First-principles data

compound & symmetry & theory & near-Fermi-level density of states (DOS, window half-width ≈ 0.4 eV) [states/eV per atom] \\
\hline
tetragonal Ni3RuLa2Si4 & P-4m2, tetragonal & HSE & 0.337 \\
NbSn4S8Se2 & P-3m1 & r2SCAN+D3(BJ) & 0.171 \\